Calculated properties

According to DFT (r2SCAN), orthorhombic Cs2TeO4 (001) (space group #62) (terminated by O over CsTeO) has a height of occupied surface states above the valence-band maximum (VBM) of 0.57 eV and an isotropic surface stress f (tensile positive) of -0.1 N/m.
At the r2SCAN with HSE06 band edges level, a Fe dopant on a Hf site (Fe_Hf) in trigonal Hf2N2S (space group #164) (remark: further charges may be stable) shows a number of unpaired electrons in the 0 charge state of 4, a number of unpaired electrons in the -1 charge state of 5 and a number of unpaired electrons in the -2 charge state of 4.
According to r2SCAN with HSE06 band edges, a S vacancy defect (Vac_S) in tetragonal Ag2HgGeS4 (space group #121) (in the growth that favours it most) has a formation energy for E_F in the middle of the band gap of 1.32 eV.
At the r2SCAN with HSE06 band edges level, Cr on Nb's site in R-Nb2O5 (space group C2/m) shows a zero-phonon line (ZPL) for hole capture at q = -1 of 2.35 eV, a lattice relaxation energy for hole capture by the -1 charge state of 0.79 eV, a mean phonon energy of the q → q + 1 hole-capture transition with q = -1 of 83 meV, a lower-bound Huang-Rhys factor for capture of a hole by the defect with charge -1 of 9.5, a classical barrier for nonradiative hole capture in charge state -1 of 0.77 eV and a vertical emission energy for radiative hole capture by the -1 state of 1.56 eV.